1. gaseous Al(PH3), name: (phosphine)aluminium: binary-encounter-Bethe (BEB) theory on G0W0 levels//ωB97X-D3(BJ) (remark: not checked against measurements) Maxwellian EII rate coefficient at kT_e = 2 eV 3e-15 m³/s, Maxwellian EII rate coefficient at kT_e = 3 eV 1.1e-14 m³/s, Maxwellian EII rate coefficient at kT_e = 5 eV 3.9e-14 m³/s, Maxwellian EII rate coefficient at kT_e = 10 eV 1.2e-13 m³/s
2. Si2H6 adsorbed on Si-terminated MnP-type RhSi(011) (axes b < a < c) precovered with 4.4 CH2CHCH2 per nm², 1.58 nm² of surface per periodic cell: r2SCAN+rVV10//rev-vdW-DF2 (remark: the same calculation in rev-vdW-DF2 missed its lab check on clean surfaces; an adsorbed state may be short-lived; it binds differently on the clean surface) adsorption energy penalty vs. the clean surface (positive = weaker binding) 0.68 eV
3. a-InGaZnO (In:Ga:Zn = 1:1:2), O atom (bonded to 3 In and 1 Ga; 3.69 Å from the defect) at interstitial H (charge -1; as H on metal; nearest metals Ga at 1.7 Å, Zn at 2.2 Å, In at 2.2 Å, Zn at 2.8 Å and In at 3.1 Å): HSE06 on r2SCAN geometries (remark: such values missed their lab check; a learned potential made the glass; usually not the lowest form at this charge) NQCC C_Q for ¹⁷O 1.85 MHz
4. inward diffusion of F at the Co/Si-terminated CoSi(100) surface, 1.3 F atoms/nm², from its most stable site up to 2.15 Å deep to that 2.15 to 4.3 Å deep: RPBE on rescaled rev-vdW-DF2 geometries (remark: not checked against measurements; the saddle leads to a state with a displaced host atom; not the effective barrier, as the route passes a lower minimum that would trap the atom) ETS − EIS without zero-point energy 0.66 eV
5. aluminium nitride, Ga_Al-Zn_Al, charge -1, atom: Ga with 4 N at 1.91 to 1.96 Å, part of the defect: PBEsol ΔSCF on r2SCAN geometries (remark: such values missed their lab check, which had only other elements) Ga 2p binding energy minus that of gallium substituting for aluminum in charge state 0 -0.60 eV
6. a bilayer of BiTeCl (Te-Bi-Cl from the bottom) sliding from AbC AbC to AbC BcA stacking, sites lettered from the bottom, anions in capitals: rev-vdW-DF2 (remark: not checked against measurements; sensitive to the choice of valence shells) interlayer binding energy (AbC AbC stacking) 13.78 meV/Å², sliding activation energy out of AbC AbC stacking 24.69 meV per unit cell, areal energy barrier to sliding, leaving the AbC AbC stacking configuration 1.578 meV/Å², barrier to interlayer sliding from the AbC BcA stacking order 17.38 meV per unit cell, ideal interlayer shear strength for sliding from AbC AbC stacking 319 MPa
7. c-boron nitride, C_B-Mg_B, charge +1, spin 1/2, about Cs symmetry, nucleus: B with 4 N at 1.53 to 1.57 Å, 1.53 Å from the atom with the most spin, mean of 2 alike: HSE06 ¹¹B quadrupolar coupling constant CQ 0.41 MHz, quadrupolar asymmetry parameter ηQ 0.50, integrated spin magnetization in the atom's Voronoi volume -0.004 electrons, local s-channel spin population (PAW-sphere projection) -0.004 electrons, atomic p spin population ρp (PAW sphere) -0.007 electrons
8. sublimation In2(C8H15N2)2(Et)4(s) → In2(C8H15N2)2(Et)4(g) (C8H15N2 has SMILES CCC(C)N=C1CCC[N-]1), molecular solid, space group: P21/c, formula units per primitive cell: 2, packing: hypothetical, from the Al analog: r2SCAN-D4//rev-vdW-DF2 (remark: the same calculation in rev-vdW-DF2 missed its lab check on differences between like compounds; the real compound may be bridged, and far less volatile) energy of sublimation in the static-lattice approximation 148.2 kJ mol⁻¹, enthalpy of sublimation at 298 K, estimated as the static sublimation energy minus 2RT 143.3 kJ mol⁻¹, D4 vdW part of the vibrationless sublimation energy 102.1 kJ mol⁻¹
9. gallium monophosphide, As_Ga, spin-polarized, total moment 1 μB at charge state +1 and 0 μB at charge state 0: HISS mass-weighted atomic displacement between the relaxed +1 and 0 charge states 1.35 amu^½ Å, maximum displacement of any atom between the q = +1 and q = 0 geometries 0.09 Å
10. magnesium monoxide, Co_Mg, overall spin moment 2 μB when the defect charge is +1, 3 μB when it is 0, metastable arrangement when it is +1: DD-r2SCAN (remark: a lower electronic state was found; such values missed their lab check) E_rel (q = +1, from the q = 0 geometry) 1.40 eV, Huang–Rhys factor S for relaxation in charge state +1 from the geometry of charge state 0 20, effective vibrational energy ħΩ of the charge +1 state along the +1/0 configuration coordinate 62 meV, E_rel (q = 0, from the q = +1 geometry) 1.64 eV, Huang–Rhys factor S for relaxation in charge state 0 from the geometry of charge state +1 24, effective vibrational energy ħΩ of the charge 0 state along the +1/0 configuration coordinate 65 meV
11. solid LaF3 in P-3c1, etch reaction LaF3(s) + 2 Htfac(g) → LaF(tfac)2(g) + 2 HF(g) (tfac = trifluoroacetylacetonate): ωB97M-V//r2SCAN+rVV10 (remark: only r2SCAN+rVV10 has a lab check's verdict) overall reaction energy per removed atom 3.78 eV
12. a-InGaZnO (In:Ga:Zn = 10:1:1), O atom (bonded to 4 In at 2.09 to 2.28 Å), quenched structure 7, no defects: r2SCAN with semicore states (remark: such values missed their lab check; a learned potential made the glass) NQCC C_Q for ¹⁷O 2.30 MHz
13. W(110), with half a layer of O in threefold hollows (2×1), C atom (in CH3O; bonded to 3 H and O) of the adsorbed product of the step MeOH → OMe* + H* (MeOH dissociates at a bond to H), coverage 0.88 per nm²: RPBE ΔSCF on r2SCAN+rVV10 geometries (remark: not checked against measurements; the product may have lower forms) core-level C 1s binding-energy shift (relative to C bonded to 3 H and O in gaseous MeOH, after adding the adsorbate-free surface's work function) -1.47 eV
14. reaction SiH3CH3* → CH3* + SiH3* on Si-terminated C54-TiSi2(111) precovered with 5.9 I per nm², 1.36 nm² of surface per periodic cell: RPBE//rev-vdW-DF2 (remark: the layer has a lower arrangement that the search missed; DFT didn't follow the whole path; the reactant is unbound in this method, so this means little) activation energy from the adsorbed reactant 2.31 eV
15. niobium trialuminide in I4/mmm, D022, uniaxial [001] tension under a fixed hydrostatic tension of 2 GPa, all other stress components relaxed, stress and strain taken as increments from the hydrostatic state: r2SCAN (remark: past the first instability in r2SCAN) volumetric strain at a tensile strain of 17.5% 15.0 %, volumetric strain at a tensile strain of 20% 17.2 %, volumetric strain at a tensile strain of 22.5% 19.4 %, volumetric strain at a tensile strain of 25% 21.6 %, volumetric strain at a tensile strain of 27.5% 23.8 %, volumetric strain at a tensile strain of 30% 26.1 %
16. wz-Al0.67Sc0.33N:Mg,Hf with 4.17% Mg and 4.17% Hf as percentages of all cation sites, zero stress, single Al28Sc16Hf2Mg2N48 SQS, homogeneous polarization switching via the nonpolar h-BN-like phase: r2SCAN+rVV10 transition-state cell volume normalized per cation site 22.58 Å³, lattice parameter ratio c/a of the transition-state structure 1.294, theoretical band gap (at the transition state) 1.94 eV